formula & system & theory & remark & anisotropic ¹⁸⁷Re hyperfine constant b (A∥ = a + 2b) [MHz] \\
\hline
alpha-alumina & rhenium substitutional on aluminum, charge +1, spin 3/2, about C3 symmetry, nucleus: Re with 6 O at 1.98 to 2.02 Å, part of the defect and with the most spin & PBEsol on HSE06 geometries & transition-metal guests' couplings missed their lab check; the orbital term is left out, and may be large & 4.07 \\